Calculated properties

an As vacancy with added H near the interface of Al2O3 on cation-terminated In0.5Ga0.5As(001) (2.0 Å into the In0.5Ga0.5As from interface 1, the upper cation-terminated (001) face of In0.5Ga0.5As against Al2O3) was studied in HSE (remark: one site in one model; the passivant doesn't stay bonded at the defect; includes a wider rearrangement of the stack; its depth differs with its charge; not checked against measurements), where its H binding energy at fixed charge state q = +2 (free-atom reference, positive = bound) equals 3.36 eV. Within HSE, carbon substituting for oxygen together with added hydrogen near the amorphous Al2O3/amorphous InGaZn4O7 interface (in the amorphous InGaZn4O7, 1.9 Å away from interface 1) (remark: one site in one model; includes a wider rearrangement of the stack; an unsure charge correction; the passivant doesn't stay bonded at the defect; not checked against measurements) is found to have a binding energy E_b referenced to an isolated H atom, positive for a bound state, for the Fermi level at the valence band maximum of amorphous InGaZn4O7 of 4.89 eV and a binding energy of H relative to a free H atom (positive if bound), Fermi level at midgap of amorphous InGaZn4O7 of 3.65 eV. Within r²SCAN, Si on Ga's site with added H near the interface of Al2O3 on GaN(0001) (6.1 Å into the GaN from interface 1, the Ga face, (0001), of GaN against Al2O3) (remark: one site in one model; the passivant doesn't stay bonded at the defect; not checked against measurements) is found to have a H binding energy at fixed charge state q = +1 (free-atom reference, positive = bound) of -0.58 eV, a H binding energy E_b (free-atom reference, E_F at the GaN VBM, positive = bound) of 2.21 eV and a hydrogen binding energy referenced to the isolated atom (Fermi energy at the center of the GaN bandgap, positive if favorable) of 1.03 eV. In_Si–H complex near the SiO2/Si(001) interface (model 3) (depth in Si = 3.4 Å, relative to interface 1) was studied in r²SCAN (remark: one site in one model; not checked against measurements), where its binding energy relative to an isolated H atom with the Fermi level at the Si valence band maximum (positive = bound) equals 2.44 eV, its binding energy referenced to a single H atom in vacuum (Fermi level midway between the Si VBM and CBM, positive for exothermic binding) equals 2.06 eV and its energy gained on binding a free hydrogen atom when the Fermi level lies at the conduction band minimum of silicon equals 1.68 eV. Within r²SCAN, O-deficient site (V_O) with added H close to the a-La2O3/a-SiO2 interface (in the amorphous SiO2, 6.0 Å away from interface 1) (remark: one site in one model; includes a wider rearrangement of the stack; not checked against measurements) is found to have a H binding energy at fixed charge state q = +1 (free-atom reference, positive = bound) of 4.24 eV, a H binding energy at fixed charge state q = -1 (free-atom reference, positive = bound) of 4.32 eV and an energy required to remove the H atom to a free atom, with the Fermi level at the CBM of amorphous La2O3 of 2.72 eV. Within HISS, O-deficient site (V_O) with added H close to the a-HfO2/a-Al2O3 interface (in the amorphous Al2O3, 0.9 Å away from interface 1) (remark: one site in one model; includes a wider rearrangement of the stack; not checked against measurements) is found to have an energy required to remove the H atom to a free atom, with the Fermi level at the CBM of amorphous HfO2 of 4.09 eV. Within HISS, O-deficient site (V_O) with added H close to the a-Al2O3/a-SiO2 interface (in the amorphous Al2O3, 1.2 Å away from interface 2) (remark: one site in one model; a lower structure may be missing; the passivant doesn't stay bonded at the defect; includes a wider rearrangement of the stack; an unsure charge correction; not checked against measurements) is found to have a binding energy E_b referenced to an isolated H atom, positive for a bound state, for the Fermi level at the valence band maximum of amorphous Al2O3 of 5.23 eV. an O vacancy with added H near the interface of HfO2 on Ge(001) (0.4 Å into the amorphous HfO2 from interface 1, the upper (001) face of Ge against HfO2) was studied in HISS (remark: one site in one model; includes a wider rearrangement of the stack; not checked against measurements), where its H binding energy at fixed charge state q = 0 (free-atom reference, positive = bound) equals 2.10 eV and its binding energy relative to an isolated H atom with the Fermi level at the Ge valence band maximum (positive = bound) equals 4.48 eV. Within HISS, a near-interface O vacancy plus H at the 4H-SiC(0001)/Al2O3 interface (0.8 Å into a-Al2O3 from interface 1 (a-Al2O3 on Si-face (0001) 4H-SiC)) (remark: one site in one model; not checked against measurements) is found to have a H binding energy at fixed charge state q = +1 (free-atom reference, positive = bound) of 3.93 eV. Within HSE, H-decorated Ti_Si near the (001) Si–Si4O5N2 interface (depth in Si = 3.1 Å, relative to interface 1) (remark: one site in one model; the passivant doesn't stay bonded at the defect; includes a wider rearrangement of the stack; not checked against measurements) is found to have a binding energy relative to an isolated H atom with the Fermi level at the Si valence band maximum (positive = bound) of 2.27 eV. H-decorated P_Si near the (001) Si–HfO2 interface (at a depth of 0.4 Å in Si, measured from interface 1 between its upper (001) face and HfO2) was studied in HSE (remark: one site in one model; the passivant doesn't stay bonded at the defect; includes a wider rearrangement of the stack; not checked against measurements), where its H binding energy at fixed charge state q = -1 (free-atom reference, positive = bound) equals 0.75 eV. Within HISS, an O vacancy with added H near the interface of SiO2 on the polar faces of 4H-SiC (model 3) (0.8 Å into the amorphous SiO2 from interface 1, the Si face, (0001), of 4H-SiC against SiO2) (remark: one site in one model; the carrier is trapped on other atoms nearby; its depth differs with its charge; not checked against measurements) is found to have a H binding energy at fixed charge state q = -1 (free-atom reference, positive = bound) of 2.03 eV. nitrogen substituting for oxygen together with added hydrogen near the amorphous Al2O3/amorphous InGaZnO4 interface (in the amorphous InGaZnO4, 0.2 Å away from interface 1) was studied in HSE (remark: one site in one model; the passivant doesn't stay bonded at the defect; not checked against measurements), where its H binding energy at fixed charge state q = +1 (free-atom reference, positive = bound) equals 3.55 eV. carbon substituting for oxygen together with added hydrogen near the amorphous HfO2/amorphous InGaZnO4 interface (in the amorphous InGaZnO4, 6.1 Å away from interface 1) was studied in HSE (remark: one site in one model; includes a wider rearrangement of the stack; an unsure charge correction; its depth differs with its charge; not checked against measurements), where its H binding energy at fixed charge state q = +4 (free-atom reference, positive = bound) equals 0.60 eV. N on O's site with added H near the interface of amorphous HfO2 on amorphous In2O3 (0.6 Å into the amorphous In2O3 from interface 1) was studied in HISS (remark: one site in one model; includes a wider rearrangement of the stack; a lower state of another sort isn't counted; the passivant doesn't stay bonded at the defect; an unsure charge correction; its depth differs with its charge; not checked against measurements), where its H binding energy at fixed charge state q = +5 (free-atom reference, positive = bound) equals 3.00 eV, its binding energy E_b referenced to an isolated H atom, positive for a bound state, for the Fermi level at the valence band maximum of amorphous In2O3 equals 6.03 eV and its binding energy of H relative to a free H atom (positive if bound), Fermi level at midgap of amorphous In2O3 equals 4.55 eV. Within HISS, an O vacancy plus H close to the interface between amorphous SiO2 and β-phase Ga2O3(-201) (1.0 Å from interface 1 on the β-Ga2O3 side) (remark: one site in one model; not checked against measurements) is found to have a H binding energy at fixed charge state q = +1 (free-atom reference, positive = bound) of 3.93 eV and a binding energy (positive if bound) relative to a free H atom (Fermi level at the CBM of β-Ga2O3) of 2.79 eV. a near-interface Si dangling bond (back bonds to two Si, one O) with H added, Hf0.5Zr0.5O2/SiO2 on Si(001) (at a depth of 0.6 Å in Si, measured from interface 1 between its upper (001) face and SiO2) was studied in HSE (remark: one site in one model; a lower structure may be missing; this method missed its lab check), where its H binding energy at fixed charge state q = 0 (free-atom reference, positive = bound) equals 3.52 eV, its binding energy relative to an isolated H atom with the Fermi level at the Si valence band maximum (positive = bound) equals 3.11 eV, its binding energy referenced to a single H atom in vacuum (Fermi level midway between the Si VBM and CBM, positive for exothermic binding) equals 3.52 eV and its energy gained on binding a free hydrogen atom when the Fermi level lies at the conduction band minimum of silicon equals 3.52 eV. Within HSE, Sn on In's site with added H near the interface of amorphous HfO2 on amorphous In3GaZn2O8 (1.5 Å into the amorphous In3GaZn2O8 from interface 1) (remark: one site in one model; its depth differs with its charge; not checked against measurements) is found to have a H binding energy at fixed charge state q = +1 (free-atom reference, positive = bound) of 2.40 eV. Within r²SCAN, the oxygen-vacancy–hydrogen complex near the interface of m-HfO2(001) grown on a-SiO2 (d = 2.5 Å from interface 1 into m-HfO2) (remark: one site in one model; includes a wider rearrangement of the stack; not checked against measurements) is found to have a H binding energy at fixed charge state q = -1 (free-atom reference, positive = bound) of 3.13 eV and a binding energy (positive if bound) relative to a free H atom (Fermi level at the CBM of monoclinic HfO2) of 3.13 eV. Within r²SCAN, an H-containing As vacancy near the interface of Al2O3 on an Ga-terminated GaAs(001) surface (1.7 Å from interface 1 into the GaAs, whose upper (001) face is cation-terminated and abuts Al2O3) (remark: one site in one model; the defect moves or rebonds away from this site; includes a wider rearrangement of the stack; its depth differs with its charge; not checked against measurements) is found to have a H binding energy at fixed charge state q = -2 (free-atom reference, positive = bound) of 2.93 eV. O on N's site with added H near the interface of pseudomorphic Al0.25Ga0.75N on GaN(0001) (4.2 Å into the GaN from interface 1, the Ga face, (0001), of GaN against Al0.25Ga0.75N) was studied in HSE (remark: one site in one model; the passivant doesn't stay bonded at the defect; not checked against measurements), where its H binding energy E_b (free-atom reference, E_F at the GaN VBM, positive = bound) equals 2.61 eV, its hydrogen binding energy referenced to the isolated atom (Fermi energy at the center of the GaN bandgap, positive if favorable) equals 1.01 eV and its hydrogen binding energy referenced to the isolated atom in the n-type limit (Fermi energy at the CBM of GaN, positive if favorable) equals 1.18 eV. an N dangling bond (backed by two Si) with added H near the interface of Si3N4 on the polar faces of GaN (3.4 Å into the amorphous Si3N4 from interface 2, the N face, (000-1), of GaN against Si3N4) was studied in HISS (remark: one site in one model; a lower structure may be missing; a form with H as a separate proton is probably lower; not checked against measurements), where its H binding energy at fixed charge state q = 0 (free-atom reference, positive = bound) equals 4.51 eV. Within HISS, an H-containing Si vacancy near the interface of Si3N4 on (001) Si (depth in Si = 1.2 Å, relative to interface 1) (remark: one site in one model; includes a wider rearrangement of the stack; its rebonding leaves an atom further out short of a bond; the passivant doesn't stay bonded at the defect; its depth differs with its charge; not checked against measurements) is found to have a H binding energy at fixed charge state q = 0 (free-atom reference, positive = bound) of 2.68 eV. the N-for-O substitution with H introduced near the bixbyite In2O3(001)/amorphous Al2O3 heterointerface (2.5 Å inside the bixbyite In2O3 layer, measured from interface 1) was studied in HISS (remark: one site in one model; includes a wider rearrangement of the stack; an unsure charge correction; the passivant doesn't stay bonded at the defect; its depth differs with its charge; not checked against measurements), where its H binding energy at fixed charge state q = +5 (free-atom reference, positive = bound) equals 4.64 eV, its H binding energy at fixed charge state q = +4 (free-atom reference, positive = bound) equals 3.18 eV, its energy needed to detach the bound H as a free atom when E_F lies at the bixbyite In2O3 valence band maximum (VBM) equals 6.33 eV and its E_bind(H) (isolated-atom reference, exothermic positive, E_F at midgap of bixbyite In2O3) equals 4.14 eV. Within HSE, an In dangling bond (backed by two As and two O) with added H near the interface of Al2O3 on In-terminated InAs(001) (1.0 Å from interface 1 into the InAs, whose upper (001) face is cation-terminated and abuts Al2O3) (remark: one site in one model; a lower structure may be missing; a form with H as a separate proton is probably lower; not checked against measurements) is found to have a H binding energy E_b (free-atom reference, E_F at the InAs VBM, positive = bound) of 0.37 eV and a hydrogen binding energy referenced to the isolated atom (Fermi energy at the center of the InAs bandgap, positive if favorable) of 0.49 eV. Within HISS, a Si dangling bond (backed by two Si and one O) with added H near the interface of Al-doped HfO2/SiO2 on Si(001) (at a depth of 0.5 Å in Si, measured from interface 4 between its lower (001) face and SiO2) (remark: one site in one model; a lower structure may be missing; the same calculation in HSE06 missed its lab check) is found to have a H binding energy at fixed charge state q = 0 (free-atom reference, positive = bound) of 3.71 eV, a binding energy relative to an isolated H atom with the Fermi level at the Si valence band maximum (positive = bound) of 3.32 eV, a binding energy referenced to a single H atom in vacuum (Fermi level midway between the Si VBM and CBM, positive for exothermic binding) of 3.71 eV and an energy gained on binding a free hydrogen atom when the Fermi level lies at the conduction band minimum of silicon of 3.71 eV.